{"formula": "α-gallium mononitride", "case": "pair made of a substitutional S impurity at the N site and a substitutional O impurity at the N site, overall spin moment 1 μB when the defect charge is +1, 0 μB when it is 0", "xc": "HISS", "remark": "one charge is never the lowest (negative U); the pair isn't bound at some charges; this method missed its lab check", "(+1/0) CTL above the VBM [eV]": 3.31, "(+1/0) CTL below the CBM [eV]": 0.75}